Simulation summary

low-density a-InGaZnO4 (ρ = 5.53 g/cm³), O atom (bonded to 3 In and 1 Ga; to 3 In without the defect; 3.59 Å from the defect) at interstitial H (charge -1; as H on metal; nearest metals Zn at 1.6 Å, Zn at 1.7 Å, In at 3.2 Å, In at 3.4 Å and Zn at 3.4 Å) by r²SCAN (remark: such values missed their lab check; a learned potential made the glass; usually not the lowest form at this charge) -> C_Q(¹⁷O) -3.41 MHz, EFG tensor asymmetry 0.78